[r2SCAN+rVV10] slab model of the tetragonal ZrO2 (001) surface (P42/nmc, free-standing, 6 cation layers), indexed using lattice constants 3.6 × 3.6 × 5.2 Å, double-sided O adsorption as peroxo species, +1 O per face per lateral cell of 26 Å² (remark: not checked against measurements; the bare film is only metastable): oxygen adsorption energy E_ads per adatom in the peroxo configuration, with respect to the clean film and O2 (exothermic if negative) = -0.078 eV, change in ionization potential relative to the bare film (from the bulk VBM, averaged over both surfaces) = 0.07 eV
[transition-state theory with Eckart tunneling on r2SCAN-D4//ωB97X-D3(BJ)] isolated-molecule (gas-phase) reaction Sn(N(CH3)2)4 + N2H4 → Sn(N(CH3)2)3(NH2NH) + HN(CH3)2 (remark: the same calculation in ωB97M-V missed its lab check on rates): log10 of the high-pressure-limit rate constant (cm³ molecule⁻¹ s⁻¹) at 100 °C = -16.8, log10 of the high-pressure-limit rate constant (cm³ molecule⁻¹ s⁻¹) at 200 °C = -16.3, log10 of the high-pressure-limit rate constant (cm³ molecule⁻¹ s⁻¹) at 300 °C = -15.9, log10 of the high-pressure-limit rate constant (cm³ molecule⁻¹ s⁻¹) at 400 °C = -15.6